Within MEAM (force field), PdNi (R-3m) (-1% biaxial strain in the (0001) plane) is found to have an elastic strain energy of 2.957 meV/atom and an average in-plane stress (tensile positive) of -3.708 GPa.

TiTaAl$_6$ (Cmmm, No. 65) (under biaxial strain of -1% in the (001) plane) was studied in EAM (force field) (remark: doubtful: it relaxed to a cell whose proportions differ from the given one's by over 8%), where its elastic strain energy equals 1.578 meV/atom and its average in-plane stress (tensile positive) equals -1.549 GPa.

Within PET-OMAD-S (machine-learned potential), MoPt$_2$ (Immm, No. 71) (under biaxial strain of +1.2% in the (001) plane) is found to have an elastic strain energy of 7.071 meV/atom and an average in-plane stress (tensile positive) of 6.245 GPa.

A 2D form of BiInSe$_3$ (under an in-plane biaxial strain of +3%) was studied in DFT (PBEsol), where its elastic strain energy equals 12.88 meV/atom and its average in-plane stress (tensile positive) equals 2.448 N/m.

Within PET-OMat-S (machine-learned potential), TiMoN$_2$ (Pmm2, No. 25) (under biaxial strain of +2% in the (100) plane) is found to have an elastic strain energy of 16.18 meV/atom and an average in-plane stress (tensile positive) of 12.53 GPa.

Within DFT (PBE), ordered In$_{0.5}$Ga$_{0.5}$Te (I222, No. 23) (+2.25% uniaxial deformation along [100]) is found to have an elastic strain energy of 2.199 meV/atom and a longitudinal stress in uniaxial tension (+) or compression (−) of 1.081 GPa.

BaNi$_2$As$_2$ (C2/m, No. 12) (under biaxial strain of +0.8% in the (001) plane) was studied in PET-OMat-S (machine-learned potential), where its elastic strain energy equals 0.787 meV/atom and its average in-plane stress (tensile positive) equals 0.669 GPa.

Within PET-OMAD-S (machine-learned potential), Ge3Si7 (Cm) (+2.4% uniaxial strain along [100]) is found to have an elastic strain energy of 4.691 meV/atom and a longitudinal stress in uniaxial tension (+) or compression (−) of 2.969 GPa.